Calculated properties

Task: estimate the rev-vdW-DF2 result for a 6-atom Au cluster on the bare, p(2×2)-reconstructed Si(100) surface with buckled dimers (lowest form found, unreacted with the surface) (remark: the same calculation in r2SCAN+rVV10 missed its lab check; a larger cell may hold a lower, longer shape; rests on an intact structure that is metastable against reacting with the surface).
Answer: excess energy per atom relative to the bulk metal -0.09 eV, mean adsorption energy per atom relative to free atoms (positive = exothermic) 3.46 eV, E_frag (4 + 2 atoms, fragments adsorbed) 0.57 eV and E_frag (3 + 3 atoms, fragments adsorbed) 0.90 eV